third transition state in the aqueous cleavage of the Si-Si bond of SiF3-SiH2CH3 (a cluster model of carbon-doped silicon) by water, 3 further explicit waters, in pure water, associative path; at this point: Si-Si breaks and H transfer by B3LYP-D4/C-PCM → Si–Si_LG distance (LG: leaving group) 2.890 angstrom, imaginary frequency magnitude 1140 cm⁻¹
the second intermediate in the aqueous cleavage of the Si-Si bond of SiH(OH)-Si on an edge of a ten-atom cage cut from silicon and capped with H, as on a (100) face (a cluster model of silicon) by water (helped by H3PO4), 3 further explicit waters, etchant at 1 mol/L, associative path; at this point: with the bond broken and a new group on the center by B3LYP-D4/C-PCM → Si–Si_LG distance (LG: leaving group) 4.242 angstrom
first transition state in the aqueous cleavage of the Si-Si bond of Si(OH)3-Si(SiH3)2GeH3 (a cluster model of SiGe) by HF, 3 further explicit waters, etchant at 1 mol/L, associative path; at this point: Si-F forms by B3LYP-D4/C-PCM → Si–Si_LG distance (LG: leaving group) 2.336 angstrom, imaginary frequency magnitude 154 cm⁻¹, r(Si–F, forming) 2.193 angstrom, bond angle between the attacking and departing groups 80 °
third transition state in the aqueous cleavage of the Si-Si bond of SiH3-SiH3 (a cluster model of silicon) by HF2⁻, 4 further explicit waters, etchant at 1 mol/L, associative path; at this point: 2 H transfers by B3LYP-D4/C-PCM → Si–Si_LG distance (LG: leaving group) 3.558 angstrom, imaginary frequency magnitude 693 cm⁻¹
the second transition state in the aqueous cleavage of the Si-Si bond of SiH3-SiH3 (a cluster model of silicon) by water, 4 further explicit waters, in pure water, associative path; at this point: Si-Si breaks by B3LYP-D4/C-PCM → Si–Si_LG distance (LG: leaving group) 2.868 angstrom, imaginary frequency magnitude 52 cm⁻¹
the fifth transition state in the aqueous cleavage of the Si-Si bond of SiH(NH2)2-SiH3 (a cluster model of silicon-rich nitride) by HF, 3 further explicit waters, etchant at 1 mol/L, associative path; at this point: H transfer by B3LYP-D4/C-PCM → Si–Si_LG distance (LG: leaving group) 4.286 angstrom, imaginary frequency magnitude 1022 cm⁻¹
the third intermediate in the aqueous oxidation of the Si-Si bond of SiF3-SiH2SiH3 (a cluster model of silicon) by HO2⁻, 3 further explicit waters, etchant at 1 mol/L, multistep oxidation; at this point: adduct by B3LYP-D4/C-PCM → Si–Si_LG distance (LG: leaving group) 2.361 angstrom, Si–O distance to the incoming group 1.770 angstrom, angle subtended at the central atom by the added group and the leaving group 86 °
second transition state in the aqueous oxidation of the Si-Si bond of SiH(SiH3)(OH)-SiH3 (a cluster model of silicon) by H2O2 with NH3, 3 further explicit waters, etchant at 1 mol/L, its parts already together, multistep oxidation; at this point: Si-O forms, Si-Si breaks, O-O breaks and H transfer by B3LYP-D4/C-PCM → Si–Si_LG distance (LG: leaving group) 2.476 angstrom, imaginary frequency magnitude 276 cm⁻¹